r2SCAN gives magnesium dititanate (space group Cmc2<sub>1</sub>) an E<sub>hull</sub> of 23 meV/atom, a cohesive energy of the solid of 6.41 eV/atom and a crystallographic density D<sub>x</sub> of 3.66 g/cm^3. Measurements on MgTi2O5 (Cmcm) find a density of 3.58 g/cm³.